Simulation summary

At the r²SCAN+rVV10 level, a 5-layer stack of MoS2 in AbA CaC AbA CaC AbA stacking (sites lettered from the bottom, anions in capitals) shows an in-plane lattice parameter a constrained to the monolayer value of 3.171 angstrom, an electrostatic potential jump from the vacuum below to the vacuum above of 0.0 mV and an out-of-plane polarization P_2D (positive upward) of 0.000 pC/m.
At the DFT (LDA) level, a 5-layer stack of BN in Ab Bc Ab Ba Ac stacking (stacking listed bottom to top, anions in uppercase) (remark: not checked against measurements) shows an in-plane lattice parameter a constrained to the monolayer value of 2.489 angstrom, an electrostatic potential jump from the vacuum below to the vacuum above of 151.7 mV and an out-of-plane polarization P_2D (positive upward) of 1.343 pC/m.